With DFT (r2SCAN), we obtain for the ordered Nb<sub>2</sub>W<sub>0.5</sub>Mo<sub>2.5</sub> (110) surface in No. 123 (slab thickness = 9.0 Å) a mean distance to the nearest neighbour of 2.703 Å, a distance between the film's outermost nuclei of 6.731 Å and a shortest distance between two atoms of 2.609 Å.

With DFT (r2SCAN), we obtain for the BaMg<sub>2</sub> (10-10) surface in No. 194 (slab thickness = 5.7 Å) a mean distance to the nearest neighbour of 3.278 Å, a distance between the film's outermost nuclei of 4.098 Å and a shortest distance between two atoms of 2.984 Å.

With DFT (PBEsol), we obtain for a (110) film of RbScO2 (about 10 Å thick (on the ordered crystal's own axes), with Na for the outermost Rb) a mean distance to the nearest neighbour of 2.079 Å, a height between the outermost atoms of 8.768 Å and a distance from a replaced site to the nearest atom of the rest of the film of 2.202 Å.

With DFT (PBEsol), we obtain for a (110) slab of FrTlCl<sub>3</sub> (~8 Å thick, outermost Cl replaced by I) a mean distance to the nearest neighbour of 2.893 Å, a height between the outermost atoms of 7.848 Å and a distance from a replaced site to the nearest atom of the rest of the film of 2.822 Å.

Calculations on the (010) surface of Au4InSn2 in Pbam (15.6 Å film) with DFT (r2SCAN) yield a mean distance to the nearest neighbour of 2.722 Å, a distance between the film's outermost nuclei of 14.11 Å and a shortest distance between two atoms of 2.636 Å.

Calculations on the Rh<sub>4</sub>InSe<sub>8</sub> (001) surface in No. 216 (slab thickness = 10.5 Å) with DFT (r2SCAN) yield a mean distance to the nearest neighbour of 2.449 Å, a distance between the film's outermost nuclei of 8.380 Å and a shortest distance between two atoms of 2.351 Å.

Calculations on the Mo<sub>5</sub>Ir<sub>4</sub>Ni (110) surface in No. 123 (slab thickness = 7.7 Å) with DFT (r2SCAN) yield a mean distance to the nearest neighbour of 2.598 Å, a distance between the film's outermost nuclei of 5.675 Å and a shortest distance between two atoms of 2.437 Å.

With DFT (r2SCAN), we obtain for the Pt<sub>2</sub>PdCu<sub>3</sub> (110) surface in No. 123 (slab thickness = 5.8 Å) a mean distance to the nearest neighbour of 2.591 Å, a distance between the film's outermost nuclei of 4.014 Å and a shortest distance between two atoms of 2.573 Å.

With DFT (r2SCAN), we obtain for the (100) surface of La4Cu2O in I4/mmm (12.3 Å film) a mean distance to the nearest neighbour of 2.630 Å, a distance between the film's outermost nuclei of 10.55 Å and a shortest distance between two atoms of 2.426 Å.

Calculations on the V<sub>3</sub>SiC (001) surface in No. 62 (slab thickness = 11.1 Å) with DFT (r2SCAN) yield a mean distance to the nearest neighbour of 2.076 Å, a distance between the film's outermost nuclei of 9.901 Å and a shortest distance between two atoms of 1.918 Å.

With DFT (PBEsol), we obtain for a (010) slab of lead disulfide (~10 Å thick, outermost Pb replaced by Ge) a mean distance to the nearest neighbour of 2.267 Å, a height between the outermost atoms of 6.627 Å and a distance from a replaced site to the nearest atom of the rest of the film of 2.458 Å.

Calculations on the (010) surface of TeO2 in Fdd2 (10.6 Å film) with hybrid DFT (HSE06) yield a mean distance to the nearest neighbour of 1.852 Å, a distance between the film's outermost nuclei of 8.139 Å and a shortest distance between two atoms of 1.791 Å.